{"formula": "SrSnOTe", "sg": "Pbcm, #57", "xc": "r²SCAN+rVV10 shifted to the HSE06 gap", "refractive index in the long-wavelength limit": 2.55, "ε∞": 6.52, "589 nm refractive index": 2.87, "birefringence in the long-wavelength limit": 0.249, "birefringence at 589 nm": 0.379, "photon energy hν at the 1 per micron onset of direct absorption [eV]": 2.35}
{"formula": "SiBCNH3Cl5", "sg": "P21/m, #11", "xc": "HSE06 hybrid DFT", "computed energy gap [eV]": 6.28}
{"formula": "CaLaNi2", "sg": "Amm2, #38", "xc": "r2SCAN meta-GGA", "ε″ (interband, 0.5 eV)": 53, "ε″ (interband, 0.75 eV)": 38, "ε″ (interband, 1 eV)": 29, "ε″ (interband, 1.25 eV)": 25, "ε″ (interband, 1.5 eV)": 21, "ε″ (interband, 2 eV)": 18}
{"formula": "Ca2YInO", "sg": "P4/mmm, #123", "xc": "r2SCAN meta-GGA", "stiffness coefficient c11 [GPa]": 124, "stiffness coefficient c12 [GPa]": 32.1, "stiffness coefficient c13 [GPa]": 39.4, "stiffness coefficient c33 [GPa]": 131, "stiffness coefficient c44 [GPa]": 64.2, "stiffness coefficient c66 [GPa]": 55.0}